formula & space group & case & method & remark & lattice thermal conductivity at 200 K [W/(m K)] & lattice thermal conductivity at 400 K [W/(m K)] & lattice thermal conductivity at 600 K [W/(m K)] \\
\hline
c-indium oxide & - & Na_i, q = +1, n_def = 1 × 10²⁰ cm⁻³, no scattering by free carriers & r²SCAN + T-matrix and Boltzmann transport & this method missed its lab check on dopants that give free carriers; the defect's scattering is probably a little low & 20.3 & 9.08 & 6.10 \\
zinc-blende gallium antimonide & - & Mn_Ga, charge state -1, 5 unpaired electrons, free-carrier scattering neglected, defect concentration 1 × 10²⁰ cm⁻³ & r²SCAN + T-matrix and Boltzmann transport & this method missed its lab check on dopants that give free carriers; the defect's scattering is probably a little low; leaves out scattering by the defect's spin or reorientation & 31.1 & 17.3 & 11.8 \\
4H-silicon carbide & #186 & La_C, 4H, La displaced from the h C lattice site, +2 charge state, 1 unpaired electron, no free-carrier scattering, defect density 1×10²⁰ /cm³, directional average & r²SCAN + T-matrix and Boltzmann transport & this method missed its lab check on dopants that give free carriers; the defect's scattering is probably a little low; leaves out scattering by the defect's spin or reorientation & 164 & 92.6 & 69.6 \\
cubic zinc telluride & - & As_Zn, q = +1, n_def = 1 × 10²⁰ cm⁻³, no scattering by free carriers & HSE06 (partly with r²SCAN force constants) + T-matrix and Boltzmann transport & the same calculation in r2SCAN missed its lab check on dopants that give free carriers; the defect's scattering is probably a little low; from a small supercell, whose images affect the defect strongly & 11.1 & 6.48 & 4.52 \\
zinc-blende boron phosphide & - & Ta_i, q = +1, n_def = 1 × 10²⁰ cm⁻³, no scattering by free carriers & r²SCAN + T-matrix and Boltzmann transport & this method missed its lab check on dopants that give free carriers & 103 & 62.2 & 49.6 \\
sphalerite zinc selenide & - & In_Zn, q = +1, n_def = 1 × 10²⁰ cm⁻³, no scattering by free carriers & HSE06 (partly with r²SCAN force constants) + T-matrix and Boltzmann transport & the same calculation in r2SCAN missed its lab check on dopants that give free carriers; the defect's scattering is probably a little low & 23.2 & 11.3 & 7.11 \\
monoclinic gallium oxide & - & S_O, three-coordinated O site next to two octahedral Ga, defect charge +2, S relaxed away from the ideal site, carrier scattering omitted, defect concentration 1×10²⁰ cm⁻³, average over directions & PBEsol (partly with r²SCAN force constants) + T-matrix and Boltzmann transport & the same calculation in r2SCAN missed its lab check on dopants that give free carriers; the defect's scattering is probably a little low & 20.0 & 10.2 & 7.00 \\
wurtzite aluminum nitride & - & Ir_Al, defect conc. 1E20/cm3, q = -1, 3 unpaired e⁻, directional avg., excl. free-carrier scattering & PBEsol (partly with r²SCAN force constants) + T-matrix and Boltzmann transport & the same calculation in r2SCAN missed its lab check on dopants that give free carriers; the defect's scattering is probably a little low; leaves out scattering by the defect's spin or reorientation & 121 & 86.2 & 65.3 \\
B4 zinc oxide & - & Co_Zn, defect conc. 1E20/cm3, q = +1, 4 unpaired e⁻, directional avg., excl. free-carrier scattering & r²SCAN + T-matrix and Boltzmann transport & this method missed its lab check on dopants that give free carriers; the defect's scattering is probably a little low; leaves out scattering by the defect's spin or reorientation; the change in the bonds probably reaches beyond the atoms calculated & 71.8 & 30.9 & 18.9 \\
rhombohedral indium gallium zinc oxide & #160 & Na_In, ordered structural model, uncharged defects at 1 × 10²⁶ m⁻³, orientation-averaged & r²SCAN + T-matrix and Boltzmann transport & this method missed its lab check; the real, disordered material conducts heat much less well & 23.9 & 12.3 & 8.38 \\
α-alumina & #167 & S_O, 1E20 defects/cm3 of charge +4, S shifted off its lattice site (interstitial-like, adjacent vacancy), no phonon scattering by carriers, direction-averaged & PBEsol (partly with r²SCAN force constants) + T-matrix and Boltzmann transport & the same calculation in r2SCAN missed its lab check on dopants that give free carriers; the defect's scattering is probably a little low & 34.2 & 17.6 & 12.6 \\
monoclinic hafnium oxide & #14 & Cu_Hf, -2 charge state with 1 unpaired electron, Cu relaxed away from the lattice site, without free-carrier scattering, 1e20 defects per cm³, orientationally averaged & PBEsol (partly with r²SCAN force constants) + T-matrix and Boltzmann transport & the same calculation in r2SCAN missed its lab check on dopants that give free carriers; the defect's scattering is probably a little low; leaves out scattering by the defect's spin or reorientation; the host's anharmonic force constants fit less well than usual & 14.6 & 7.89 & 5.61 \\